With LAK on r2SCAN geometries, we obtain for a Ga atom (bonded to 6 O; to 4 O without the defect; 2.92 Å from the defect) at interstitial H (charge +1; as a hydroxyl; nearest metals Ga at 2.3 Å, Ga at 2.7 Å, In at 2.7 Å, Ga at 2.8 Å and Ga at 2.9 Å) in amorphous indium gallium oxide with an atomic In:Ga ratio of 1:2 (remark: such values missed their lab check; a learned potential made the glass; includes a lasting rearrangement of the glass) a quadrupole interaction constant C_Q of the ⁷¹Ga nucleus of -11.5 MHz.

With r2SCAN+rVV10, we obtain for a freestanding (011)-oriented ZrO2 thin film 8 cation layers thick, cut from the ferroelectric orthorhombic Pca2_1 phase (top and bottom surfaces each losing 3 O per 38 Å² cell and gaining 2 F per O lost, polar direction c) (remark: not checked against measurements; the bare film is only metastable) an ionization potential change ΔI compared with the bare slab (bulk valence band top to vacuum level, both faces averaged) of 2.97 eV.

Calculations on an O vacancy near the interface of HfO2/SiO2 on Si(001) (0.4 Å into the amorphous SiO2 from interface 3, the second interface of SiO2 with HfO2, at a site bonded to 2 Hf + 1 Si) with DFT-HSE06 (remark: one site in one model; one charge is only metastable; not converged with the cell's size; this method missed its lab check) yield a thermodynamic transition level ε(+2/0) relative to the Si valence band maximum of -0.23 eV, a (+2/0) charge transition level below the CBM of Si of 1.35 eV, a +2/0 trap level above the valence band edge of amorphous HfO2 of 2.99 eV, an E_C − E_t (+2/0, a-HfO2) of 2.56 eV, a +2/0 trap level above the valence band edge of amorphous SiO2 of 3.62 eV and an E_C − E_t (+2/0, a-SiO2) of 3.85 eV.

Calculations on [Pd(H2O)4]²⁺(aq) + C10H12N2O8⁴⁻(aq) ⇌ [Pd(C10H12N2O8)]²⁻(aq) + 4 H2O (ligand, in any protonation state: ethylenediaminetetraacetate) with PBE0-D3(BJ)/SMD//B3LYP-D4 with no outer waters (remark: the same calculation in ωB97M-V/SMD missed its lab check; the method's mean absolute error on like measurements is 10.0 log units) yield a log10 of the complex formation constant at 25 °C of 57.2.

With ωB97M-V/SMD//B3LYP-D4, we obtain for the aqueous reaction in which HF breaks the Ge-Ge bond of the Ge model cluster Ge(GeH3)(OH)2-GeH3 (reactants plus 2 explicit H2O, etchant conc. 1 M, direct non-adduct route) (remark: this method missed its lab check; in ωB97M-V/SMD it lies below a neighboring minimum, so is no barrier from that side) a relative Gibbs energy of TS2 (hydrogen transfer, 25 °C, separated reactants as zero) of 122.7 kJ/mol.

With r2SCAN+rVV10//rev-vdW-DF2, we obtain for Rh(C2H4)2(acac) adsorbed on Rh(111) precovered with 5.7 NH per nm² (1.57 nm² cell, acac: acetylacetonate) (remark: the same calculation in rev-vdW-DF2 missed its lab check on clean surfaces; it may split as it lands; the slab's lower magnetic state isn't used; it binds differently on the clean surface) a change in E_ads with respect to the pristine surface (positive = less strongly bound) of 1.72 eV.

Calculations on the V_{O}-F_{O} associate in zircon-type HfSiO4 (charge -1, Cs symmetry, atom: the defect's F, with 2 Hf, 1 O and 1 Si as neighbours) with HSE06 at r2SCAN's lattice yield an Einstein frequency along the stiffest axis (all other atoms fixed) of 443 1/cm.

With HSE06 on r2SCAN geometries, we obtain for an In atom (bonded to 5 O and 1 H; to 6 O without the defect; 1.84 Å from the defect) at an O vacancy with one H 2.7 Å away (charge -1; as H on metal; the missing O was bonded to 1 In and 3 Zn; the metals nearest to the vacant site are Zn at 1.6 Å, Zn at 1.8 Å, In at 2.0 Å, Zn at 2.2 Å and Zn at 3.1 Å) in In-Ga-Zn oxide (amorphous, 5:1:6 metal atomic ratio) (remark: such values missed their lab check, which had only other elements; a learned potential made the glass; it may ionize in a larger cell; metals trap two of the electrons, and in HSE06 such forms are almost never as stable as charge +1) an indium-115 quadrupolar coupling C_Q of 119 MHz.

Calculations on the Mg_{Ga}-Mg_{Ga} associate in β-Ga2O3 (charge 0, spin 1, on the Ga site with 4 O at a mean 1.84 Å and the Ga site with 6 O at a mean 2.00 Å, about C1 symmetry, nucleus: O with 1 Ga at 1.88 Å and 2 Mg at 1.97 to 2.08 Å, with the most spin) with PBEsol on HSE06 geometries yield an isotropic hyperfine parameter a for ¹⁷O of -14.4 MHz, an electron–nuclear dipolar coupling constant T for ¹⁷O (A∥ = A_iso + 2T) of -44.3 MHz, an oxygen-17 quadrupole coupling constant (QCC) of -7.87 MHz and a site spin magnetisation (Voronoi-cell integration) of 0.585 electrons.

With DFT-r2SCAN, we obtain for an O atom (neighbours Ga at 1.82 Å (which has 5 O), In at 2.08 Å (5 O), In at 2.27 Å (5 O); 3.35 Å from the defect) at an O vacancy with one H 2.7 Å away (charge 0; as H on metal; the missing O was bonded to 2 In and 2 Ga; the metals nearest to the vacant site are In at 1.9 Å, Ga at 2.1 Å, In at 2.2 Å, Ga at 2.5 Å and Ga at 3.6 Å) in amorphous In-Ga oxide (In:Ga = 2:1) (remark: a learned potential made the glass; this form is never the stable one in HSE06) a local s spin magnetization inside the PAW sphere of 0.004 electrons and a p-projected spin density integrated over the atomic PAW sphere of 0.036 electrons.

Calculations on an ordered monolayer of the amine C18H39N (R-NH2 → RNH2*, R = octadecyl) on bare AlN(10-10) (2.59 molecules per nm², 2 per cell) with BEEF-vdW on rev-vdW-DF2 geometries (remark: this kind of calculation missed its lab check; such changes were mostly too negative; protons moved, so the layer isn't quite the equation's product) yield a coating-induced work function change Δφ from the vacuum level shift under flat-band conditions of -0.83 eV.

With r2SCAN+rVV10, we obtain for a free-standing (210) film of 4 cation layers cut from brookite (Pbca) TiO2 (indexed on a 9.2 × 5.4 × 5.1 Å cell, with 4 H2O taken up on each face per 73 Å² cell) (remark: not checked against measurements; sensitive to the arrangement of H; the k-mesh can miss a band edge) a surface ionization potential on the side where the vacuum level lies higher of 7.38 eV, an ionization energy (IE) on the side with the lower vacuum energy of 7.00 eV, a higher-vacuum-level-side electron affinity of 4.65 eV, an electron affinity χ at the face with the lower vacuum level of 4.27 eV and a calculated energy gap (counting any surface states) of 2.73 eV.

With DFT-r2SCAN, we obtain for the Zr_{Hf}-Mg_{Hf} associate in monoclinic HfO2 (space group P2_1/c) (charge 0, atom: Zr with 7 O at 2.04 to 2.27 Å, part of the defect) a ground-state Bader charge of Zr of 2.65 e.

With transition-state theory with Eckart tunneling on r2SCAN-D4//ωB97X-D3(BJ), we obtain for the gas-phase protolysis MoCp2Cl2 + HCOOH → Mo(HCOO)Cp2Cl + HCl (remark: the same calculation in ωB97M-V missed its lab check on rates; spin-contaminated) a log10(k_∞/cm³ molecule⁻¹ s⁻¹) at 100 °C of -24.8, a log10(k_∞/cm³ molecule⁻¹ s⁻¹) at 200 °C of -22.8, a log10(k_∞/cm³ molecule⁻¹ s⁻¹) at 300 °C of -21.4 and a log10(k_∞/cm³ molecule⁻¹ s⁻¹) at 400 °C of -20.4.

With optB88-vdW//rev-vdW-DF2, we obtain for the reaction NiCp2* → Ni(cyclo[CCHCHCHCH])(Cp)* + H* on Ni/Si-terminated NiSi(111) precovered with 3.9 I per nm² (simulation cell of 1.54 nm² in the surface plane) (remark: the same calculation in rev-vdW-DF2 missed its lab check on clean surfaces' barriers; any barrier to entering the layer is left out) a TS energy vs. gas-phase reactant of -0.53 eV.

With DFT-PBEsol, we obtain for the band of the symmetric N-H stretch of NH2 bonded to Si (one mode per cell) at the reacting site after the step N-HfCl(NH2)2* + NH3 → N-Hf(NH2)3* + HCl (earlier: HfCl4 binds at N-H and loses Cl as HCl, then NH3 replaces the grafted group's Cl with NH2, releasing HCl (twice)) on (0001) surface of β-Si3N4 bearing 6.0 NH2 and 6.0 NH per square nanometer (lateral cell size 1.5 nm²) (remark: such values missed their lab check in r2SCAN+rVV10; the product may have lower forms) a harmonic frequency of 3379 1/cm.

With DFT-r2SCAN, we obtain for an O atom (bonded to 1 In and 2 Zn; 3.30 Å from the defect) at an O vacancy (charge 0; the missing O was bonded to 1 In, 1 Ga and 2 Zn; nearest metals Ga at 1.3 Å, Zn at 1.8 Å, Zn at 1.9 Å, In at 2.4 Å and In at 3.3 Å) in amorphous In-Ga-Zn oxide (In:Ga:Zn = 2:3:1) (remark: such values missed their lab check; a learned potential made the glass) a ¹⁷O quadrupole coupling constant (C_Q) of 4.31 MHz and a quadrupolar asymmetry parameter η_Q of 0.63.

With DFT (LDA), we obtain for layered hexagonal (held flat) AlN with Be on 8.33% of the cation sites and Si on 8.33% of the cation sites (stress-free, one quasi-random Al40Be4Si4N48 cell) (remark: not checked against measurements) an energy relative to the wurtzite-type (B4) structure of 204.5 meV per formula unit.

With PW6B95-D3(BJ)//ωB97X-D3(BJ), we obtain for the reactant complex of the gas-phase ligand exchange WHCl5 + BH3 → WH2Cl4 + BH2Cl (singlet) (remark: not checked against measurements) a H_rel (298 K, separated reactants as zero) of -39.4 kJ/mol.

With HISS + transition-state theory with a kT/h prefactor, we obtain for a Si dangling bond (backed by three O) near the interface of SiO2 on Si(001) (model 3) (3.6 Å into the amorphous SiO2 from interface 2, total charge 0, reaction: Si-H + NH3 → Si-NH2 + H2) (remark: one path at one site in one model; an end point may not be fully relaxed; the reactants have a lower arrangement; not checked against measurements) a lg(k_f/s⁻¹), ZPE-corrected, at 125 °C of -4.7 and a lg(k_f/s⁻¹), ZPE-corrected, at 400 °C of 2.7.

Calculations on α-quartz SiO2(10-10) with 7.6 vicinal silanols per nm², after adsorbing 1.5 HF per nm² (lateral cell area of 1.31 nm²) with r2SCAN+rVV10 (remark: from a provisional projection) yield an average H–O ICOHP of added H bonded to 1 O of -9.35 eV and an avg. H-O bond order from ICOBI, added H on 1 O of 0.80.

With harmonic transition-state theory on RPBE//rev-vdW-DF2, we obtain for the reaction CH3CH2OH* → CH2CH2OH* + H* on Ru(0001) precovered with 1.9 (Cp) per nm² (1.59 nm² cell) (remark: the reactant is unbound in this method, so this means little) a base-10 logarithm of the forward reaction rate constant in s⁻¹ at 200 °C of 2.7, a base-10 logarithm of the forward reaction rate constant in s⁻¹ at 300 °C of 4.3 and a base-10 logarithm of the forward reaction rate constant in s⁻¹ at 400 °C of 5.5.

With DFT-PBEsol, we obtain for polar orthorhombic (Pca21) HfO2 with Gd on 6.25% of the cation sites and compensating vacancies on 1.56% of the O sites (epitaxially strained to the (001) plane of the polar phase at -1% biaxial strain, in its own lowest-energy orientation, single Hf30Gd2O63 SQS) (remark: not checked against measurements) an energy relative to the polar orthorhombic Pca2_1 film of 0.0 meV per formula unit.

With DD-RSH-CAM, we obtain for S on F's site in alpha-AlF3 (space group R-3c) a shortest S–F bond length, q = +3 of 1.57 Å and an off-center distance of the S dopant, charge state +3 of 1.46 Å.

Calculations on Ir on Pb's site in Pb2ZrTiO6 (space group R3m) (on the 3a site with 9 O neighbours at a mean 2.77 Å, with the pure elements as reservoirs) with DFT-HSE06 (remark: a lower state may be missing; a hybrid suits this metal reservoir poorly; not checked against measurements) yield a defect formation energy E^f for a mid-gap Fermi level of 2.93 eV, a preferred defect charge q with the electron chemical potential at mid-gap of -1 e, a formation energy E_f of the defect with charge +4 for a Fermi level at the top of the valence band of -1.00 eV, a formation energy E_f of the defect with charge +2 for a Fermi level at the top of the valence band of 0.17 eV, a formation energy E_f of the defect with charge +1 for a Fermi level at the top of the valence band of 1.51 eV and a formation energy E_f of the defect with charge 0 for a Fermi level at the top of the valence band of 3.02 eV.

Calculations on interstitial Nb inside the layer in free-standing monolayer 2H-WS2 with rev-vdW-DF2 (remark: the same atoms are lower as another defect; such values missed their lab check) yield a (+/0) CTL above the VBM of 0.15 eV, a (+/0) CTL below the CBM of 1.72 eV, an ε(+1/0) vs. vacuum of -5.78 eV, a (0/-) CTL above the VBM of 1.10 eV, a (0/-) CTL below the CBM of 0.76 eV and an ε(0/-1) vs. vacuum of -4.83 eV.

Calculations on gaseous SiMe2Br (name: bromodimethylsilicon) with binary-encounter-Bethe (BEB) theory on G0W0 levels//ωB97X-D3(BJ) (remark: not checked against measurements) yield an electron-impact TICS at 70 eV of 14.3 Å², an electron-impact TICS at 100 eV of 13.5 Å², an electron-impact TICS at 200 eV of 10.2 Å², an electron-impact TICS at 500 eV of 5.72 Å² and an electron-impact TICS at 1000 eV of 3.41 Å².

With DFT-r2SCAN, we obtain for an unsupported (110) film with a thickness of 0.42 nm, made of cubic PtAl2 (space group Fm-3m) (2-atomic-layer-thick film) (remark: not checked against measurements) a per-atom excess energy E_exc vs. bulk (0 K) of 0.797 eV atom⁻¹ and an energy relative to bulk, normalised to the nominal surface area (T = 0 K) of 1.56 J m⁻².

With PBEsol + Boltzmann transport, we obtain for MoPt2-type WPt2 (remark: the same calculation in r2SCAN missed its lab check) an electron mean free path in the a direction at 295 K, as the ρλ product over the electron-phonon resistivity of 6.50 nm, a phonon-limited electron mean free path at 295 K along the b axis, calculated as ρλ divided by the phonon-limited resistivity of 6.58 nm, an electron mean free path λ along c at 295 K, from the ρλ product and the phonon-limited resistivity of 5.96 nm, a current-weighted average electronic mean free path in the a direction at 295 K of 8.35 nm, a current-weighted electron MFP along b at 295 K of 6.91 nm and a λ_e along c (current-weighted, T = 295 K) of 6.65 nm.

With DFT-HSE06, we obtain for an O dangling bond (backed by one Si) with added F near the interface of SiO2 on Si0.75Ge0.25(001) strained to Si (5.4 Å into the amorphous SiO2 from interface 1) (remark: one site in one model; the site was built around H, so may be tight; a lower structure may be missing; the passivant doesn't stay bonded at the defect; the defect moves or rebonds away from this site; not checked against measurements) a final-minus-initial energy of the passivation reaction, exchanging atoms with molecular F2, at E_F = E_v + E_g/2 of Si0.75Ge0.25 of -1.57 eV and a passivation ΔE (exothermic negative) for reaction with HF giving off 1/2 H2, Fermi level at gap center of Si0.75Ge0.25 of 1.34 eV.

Calculations on the reaction TiF4* + SiH3* → TiF3* + SiH3F* on the Si/Ti-terminated Ti5Si3(0001) surface with r2SCAN+rVV10//rev-vdW-DF2 (remark: the same calculation in rev-vdW-DF2 missed its lab check; run without spin, with rev-vdW-DF2's change with spin added; the program warned about an electronic state; only an estimate, as no saddle converged) yield a ΔE‡ from the separately adsorbed reactants of 0.86 eV.

With r2SCAN+rVV10, we obtain for TiO2 (structure type α-PbO2) with C-for-Ti substitution at a level of 1 C per 16 f.u. (P1, fully optimized at zero pressure) (remark: not checked against measurements; the α-PbO2-type cell's phonons weren't tested) a shortest lattice parameter of 4.564 Å, a second-longest unit-cell edge of 4.884 Å, a longest cell parameter of 5.484 Å, a formula unit volume V_fu of 30.56 Å^3 and a maximum deviation of the atoms from their ideal crystallographic positions of 1.16 Å.